Formula & Symmetry & System & Method & Remark & Defect formation energy [eV] \\
\hline
Zr$_{4}$N$_{3}$ & C2/m, no. 12 & neutral H$_{i}$, 42-atom host supercell, Zr-rich regime & r2SCAN+SOC & doubtful: it includes the strain energy of another functional's geometry & -0.55 \\
Zn$_{3}$Ga$_{5}$ & R$\bar{3}$m, no. 166 & neutral V$_{Ga}$ (next to 2 Ga and 4 Zn), 32-atom host supercell, Ga-rich regime & r²SCAN & doubtful & 0.01 \\
Mg$_{4}$Pt$_{2}$Ag & R$\bar{3}$m, no. 166 & neutral H$_{i}$, vs. pure elements, 28 atoms/cell & PET-MAD-S 1.6 (machine-learned potential) & - & 0.09 \\
CuCoNiS4 & Imma & neutral Co-on-Ni antisite, 28-atom cell, from the pure elements & HSE & doubtful: it includes the strain energy of another functional's geometry & -0.40 \\
CoAl$_{3}$ & P$\bar{1}$, no. 2 & neutral Co$_{Al}$ (site 1 of 7), 32-atom host supercell, Co-rich regime & HSE & doubtful: it includes the strain energy of another functional's geometry & -0.16 \\
Sc$_{3}$Co$_{2}$Al$_{4}$ & P$\bar{6}$, no. 174 & neutral Co$_{Al}$ (11-fold site), vs. pure elements, 27 atoms/cell & MACE-MPA-0 (machine-learned potential) & - & 0.53 \\
Sc4IrCo2 & R-3m & neutral Co vacancy, 28-atom cell, from the pure elements & GGA-PBEsol & - & 0.90 \\
YAuBi2 & P4/mmm & neutral Au vacancy, 32-atom cell, from the pure elements & r²SCAN & - & 0.25 \\
Ga$_{3}$BNP$_{3}$ & Amm2, no. 38 & neutral Ga$_{B}$, vs. pure elements, 48 atoms/cell & r2SCAN+rVV10 & - & -0.01 \\
TiPtSTe$_{3}$ & P3m1, no. 156 & neutral Pt$_{Ti}$, vs. pure elements, 24 atoms/cell & rVV10 & - & 2.06 \\
Tl$_{2}$BiAsTe$_{4}$ & P2/m, no. 10 & neutral O$_{i}$, vs. pure elements, 32 atoms/cell & optPBE-vdW & doubtful: it includes the strain energy of another functional's geometry & 0.17 \\
Y$_{4}$Ag & I4/mmm, no. 139 & neutral V$_{Y}$ (4-fold site), 25-atom host supercell, Ag-rich regime & MACE-MPA-0 (machine-learned potential) & - & 1.50 \\
Sr5SSe4 & I4/mmm & neutral Se vacancy (site 1 of 2), 30-atom cell, from the pure elements & N12 & doubtful: it includes the strain energy of another functional's geometry & 4.24 \\
Ca$_{2}$RhNi$_{3}$Sb$_{4}$ & P$\bar{4}$m2, no. 115 & neutral V$_{Sb}$ (site 3 of 3), vs. pure elements, 30 atoms/cell & GGA-PBEsol & - & 3.10 \\
GeSiO$_{4}$ & P$\bar{4}$2$_{1}$m, no. 113 & neutral V$_{O}$ (next to 2 Ge and 1 Si), vs. pure elements, 24 atoms/cell & MS2 & doubtful: it includes the strain energy of another functional's geometry & 4.87 \\
Rh$_{3}$Sn & P6$_{3}$/mmc, no. 194 & neutral Rh$_{Sn}$, 24-atom host supercell, Sn-rich regime & SOGGA & doubtful: it includes the strain energy of another functional's geometry & 2.26 \\